Calculated properties

| Crystal | Space group | System | Theory | Volume [Å³/atom] |
|---|---|---|---|---|
| hexagonal CdZnS₂ | P6₃mc | - | WC | 21.8 |
| orthorhombic In₂GaAl₄P₇ | Imm2 | +1% biaxial strain parallel to (001) | DFT-PBE | 22.5 |